Calculated properties

At the SevenNet-l3i5 (machine-learned potential) level, Sc3Ag2Si4 (C2/m) shows a lowest optical phonon at the zone centre (negative if imaginary) of 65.71 cm⁻¹.
According to PET-OMat-S (machine-learned potential), In₅Al₂Sb₇ (I4̄m2) has a lowest optical phonon at the zone centre (negative if imaginary) of 28.15 cm⁻¹.